Computed values

Compound  Space group  Case  Theory  Lowest ω_opt(Γ) (< 0 if imaginary) [cm-1]
δ-TiN  -  (001) in-plane biaxial strain of +3%  GFN1-xTB (tight binding)  211.2
antiperovskite Cr3GaN  Pm-3m  -1.2% biaxial strain in the (001) plane  DFT (PBE)  97.09